DFT (LDA) predicts that perovskite-type SrTiO3 in which zirconium replaces 1 of the titanium atoms in 4 formula units ((001)-oriented film under -2% biaxial strain, space group P4, pseudocubic setting with a ≤ b) (remark: not checked against measurements; for one orientation of the dopants; omits the quantum motion that keeps real SrTiO3 non-polar; includes local shifts around the defects) has a mean polar displacement of Ti along a of 0.000 Å, a mean polar displacement of Ti along b of 0.000 Å and a mean polar displacement of Ti along c of 0.095 Å.

DFT-PBEsol predicts that anatase TiO2 co-doped with 1 Be and 2 Ta on Ti sites per 16 formula units (most stable configuration found, fully relaxed cell, P1 symmetry, ideal anatase axes with a ≤ b) (remark: not checked against measurements; includes local shifts around the defects) has a mean polar displacement of Ti along a of 0.012 Å, a mean polar displacement of Ti along b of 0.001 Å and a mean polar displacement of Ti along c of 0.009 Å.

DFT (LDA) predicts that perovskite-phase BaTiO3 ((110) film, 0% epitaxial strain, R3m structure, pseudocubic cell with a ≤ b) (remark: not checked against measurements) has a mean polar displacement of Ti along a of 0.077 Å, a mean polar displacement of Ti along b of 0.077 Å and a mean polar displacement of Ti along c of 0.077 Å.

r²SCAN+rVV10 predicts that perovskite-type SrTiO3 in which zirconium replaces 1 of the titanium atoms in 8 formula units (stress-free, space group R3, pseudocubic axes a ≤ b ≤ c) (remark: not checked against measurements; omits the quantum motion that keeps real SrTiO3 non-polar; includes local shifts around the defects) has a mean polar displacement of Ti along a of 0.066 Å, a mean polar displacement of Ti along b of 0.066 Å and a mean polar displacement of Ti along c of 0.066 Å.

DFT-PBEsol predicts that anatase-phase TiO2 with 1 Mg substituted for Ti and 1 O atom removed in a cell of 16 formula units (most favorable arrangement found, cell and ions relaxed, space group Pm, axes referred to ideal anatase, a ≤ b) (remark: not checked against measurements; includes local shifts around the defects) has a mean polar displacement of Ti along a of 0.000 Å, a mean polar displacement of Ti along b of 0.002 Å and a mean polar displacement of Ti along c of 0.002 Å.

r²SCAN+rVV10 gives anatase TiO2 co-doped with 1 Sc substituting for Ti and 1 interstitial Li per 8 formula units (most stable configuration found, fully relaxed cell, P1 symmetry, ideal anatase axes with a ≤ b) (remark: not checked against measurements; functionals give different space groups; includes local shifts around the defects) a mean polar displacement of Ti along a of 0.010 Å, a mean polar displacement of Ti along b of 0.003 Å and a mean polar displacement of Ti along c of 0.003 Å.

DFT (LDA) predicts that perovskite-type SrTiO3 in which zirconium replaces 1 of the titanium atoms in 4 formula units (P1 phase in a (001) film epitaxially constrained to the SrMoO3 lattice, referred to pseudocubic axes a ≤ b) (remark: not checked against measurements; for one orientation of the dopants; omits the quantum motion that keeps real SrTiO3 non-polar; includes local shifts around the defects) has a mean polar displacement of Ti along a of 0.060 Å, a mean polar displacement of Ti along b of 0.057 Å and a mean polar displacement of Ti along c of 0.072 Å.

DFT-PBEsol gives a rutile TiO2/ZrO2 (100) superlattice (1 and 1 cation planes in turn, stress-free, space group Cmc21, the ideal rutile cell's axes) (remark: not checked against measurements; undoped rutile TiO2 comes out much too soft) a mean polar displacement of Ti along a of 0.000 Å, a mean polar displacement of Ti along b of 0.000 Å and a mean polar displacement of Ti along c of 0.239 Å.

DFT-PBEsol predicts that perovskite-phase BaTiO3 ((111) film clamped to the lattice of SrRuO3, space group R3m, pseudocubic axes a ≤ b ≤ c) (remark: not checked against measurements) has a mean polar displacement of Ti along a of 0.079 Å, a mean polar displacement of Ti along b of 0.079 Å and a mean polar displacement of Ti along c of 0.079 Å.

DFT-PBEsol gives a rutile cell of 8 TiO2 formula units in which 2 La and 1 Mo occupy Ti sites (lowest-energy configuration found, relaxed to zero stress, space group P1, parent rutile axes with a ≤ b) (remark: not checked against measurements; the rutile cell is partly reconstructed; undoped rutile TiO2 comes out much too soft; includes local shifts around the defects) a mean polar displacement of Ti along a of 0.059 Å, a mean polar displacement of Ti along b of 0.084 Å and a mean polar displacement of Ti along c of 0.237 Å.

r²SCAN+rVV10 gives anatase-phase TiO2 with 1 Be substituted for Ti and 1 O atom removed in a cell of 16 formula units (most stable configuration found, fully relaxed cell, P1 symmetry, ideal anatase axes with a ≤ b) (remark: not checked against measurements; includes local shifts around the defects) a mean polar displacement of Ti along a of 0.007 Å, a mean polar displacement of Ti along b of 0.040 Å and a mean polar displacement of Ti along c of 0.030 Å.

DFT-PBEsol gives anatase TiO2 co-doped with 1 In substituting for Ti and 1 interstitial H per 8 formula units (stress-free Cm phase, most stable arrangement tested, ideal anatase frame with a ≤ b) (remark: not checked against measurements; includes local shifts around the defects) a mean polar displacement of Ti along a of 0.020 Å, a mean polar displacement of Ti along b of 0.000 Å, a mean polar displacement of Ti along c of 0.013 Å and an ionic polarization from formal charges of 0.9 μC/cm².

DFT (LDA) predicts that anatase TiO2:Te (3 Te_Ti per 8 f.u.) (stress-free P1 structure, one SQS configuration, indexed on the ideal anatase cell with a ≤ b) (remark: not checked against measurements; the anatase cell is partly reconstructed; includes local shifts around the defects) has a mean polar displacement of Ti along a of 0.035 Å, a mean polar displacement of Ti along b of 0.021 Å and a mean polar displacement of Ti along c of 0.016 Å.

r²SCAN+rVV10 predicts that perovskite SrTiO3 with 1 Sc and 1 Ta both substituting for Ti per 4 formula units (lowest-energy configuration found, zero stress, space group P1, pseudocubic axes with a ≤ b ≤ c) (remark: not checked against measurements; functionals disagree on how polar it is; its symmetry isn't settled; omits the quantum motion that keeps real SrTiO3 non-polar; includes local shifts around the defects) has a mean polar displacement of Ti along a of 0.062 Å, a mean polar displacement of Ti along b of 0.061 Å and a mean polar displacement of Ti along c of 0.002 Å.

DFT-PBEsol gives the 8-formula-unit perovskite SrTiO3 cell containing 1 W in place of Ti and 1 vacant Sr site (lowest arrangement found, stress-free, space group R3, pseudocubic axes a ≤ b ≤ c) (remark: not checked against measurements; omits the quantum motion that keeps real SrTiO3 non-polar; includes local shifts around the defects) a mean polar displacement of Ti along a of 0.064 Å, a mean polar displacement of Ti along b of 0.064 Å and a mean polar displacement of Ti along c of 0.064 Å.

r²SCAN+rVV10 gives perovskite SrTiO3 with 4 Ba for Sr in 8 formula units (one quasi-random cell, (001) film clamped to the lattice of LaNiO3, space group P42mc, pseudocubic axes a ≤ b) (remark: not checked against measurements; functionals give different forms of the perovskite cell; for one orientation of the dopants; omits the quantum motion that keeps real SrTiO3 non-polar; includes local shifts around the defects) a mean polar displacement of Ti along a of 0.000 Å, a mean polar displacement of Ti along b of 0.000 Å and a mean polar displacement of Ti along c of 0.280 Å.

DFT-PBEsol gives rutile TiO2 with 1 Y for Ti and 1 V for Ti in 8 formula units (lowest arrangement found, stress-free, space group Cm, the ideal rutile cell's axes a ≤ b) (remark: not checked against measurements; functionals give different forms of the rutile cell; undoped rutile TiO2 comes out much too soft; includes local shifts around the defects) a mean polar displacement of Ti along a of 0.003 Å, a mean polar displacement of Ti along b of 0.003 Å and a mean polar displacement of Ti along c of 0.001 Å.

r²SCAN+rVV10 predicts that La-doped rutile TiO2 with 1 La replacing Ti and 1 interstitial Li per 8 formula units (lowest-energy configuration found, relaxed to zero stress, space group P1, parent rutile axes with a ≤ b) (remark: not checked against measurements; the rutile cell is partly reconstructed; undoped rutile TiO2 comes out much too soft; includes local shifts around the defects) has a mean polar displacement of Ti along a of 0.059 Å, a mean polar displacement of Ti along b of 0.088 Å and a mean polar displacement of Ti along c of 0.035 Å.

DFT (LDA) predicts that perovskite-type BaTiO3 in which hafnium replaces 1 of the titanium atoms in 8 formula units (relaxed to zero stress, R3m symmetry, referred to the pseudocubic cell with a ≤ b ≤ c) (remark: not checked against measurements; includes local shifts around the defects) has a mean polar displacement of Ti along a of 0.085 Å, a mean polar displacement of Ti along b of 0.085 Å and a mean polar displacement of Ti along c of 0.085 Å.

r²SCAN+rVV10 gives (Al + F)-doped rutile TiO2 (8-f.u. cell, 1 Ti replaced with Al, 1 O replaced with F) (lowest-energy arrangement considered, 0% biaxial epitaxial strain, (110) film, space group Cm, No. 8, ideal rutile axes ordered a ≤ b) (remark: not checked against measurements; undoped rutile TiO2 comes out much too soft; includes local shifts around the defects) a mean polar displacement of Ti along a of 0.013 Å, a mean polar displacement of Ti along b of 0.013 Å and a mean polar displacement of Ti along c of 0.052 Å.

DFT-PBEsol predicts that perovskite-phase SrTiO3 ((110) film at +1% biaxial strain, space group Cc, pseudocubic axes a ≤ b) (remark: not checked against measurements; omits the quantum motion that keeps real SrTiO3 non-polar) has a mean polar displacement of Ti along a of 0.044 Å, a mean polar displacement of Ti along b of 0.044 Å and a mean polar displacement of Ti along c of 0.098 Å.

DFT-PBEsol predicts that perovskite BaTiO3 with 4 Ca for Ba in 8 formula units (one quasi-random cell, stress-free, space group Pmm2, pseudocubic axes a ≤ b ≤ c) (remark: not checked against measurements; the perovskite cell's tilts and polarity may come from its cation order; includes local shifts around the defects) has a mean polar displacement of Ti along a of 0.000 Å, a mean polar displacement of Ti along b of 0.000 Å and a mean polar displacement of Ti along c of 0.239 Å.

DFT-PBEsol predicts that anatase TiO2:Zr (1 Zr_Ti per 8 f.u.) ((101) film at -2% biaxial strain, space group Cm, the ideal anatase cell's axes) (remark: not checked against measurements; includes local shifts around the defects) has a mean polar displacement of Ti along a of 0.024 Å, a mean polar displacement of Ti along b of 0.000 Å and a mean polar displacement of Ti along c of 0.001 Å.

DFT (LDA) predicts that a rutile TiO2/SiO2 (001) superlattice (3/1 cation-layer stacking, stress-free Amm2 structure, axes of the ideal rutile cell, a ≤ b) (remark: not checked against measurements; undoped rutile TiO2 comes out much too soft) has a mean polar displacement of Ti along a of 0.086 Å, a mean polar displacement of Ti along b of 0.086 Å and a mean polar displacement of Ti along c of 0.000 Å.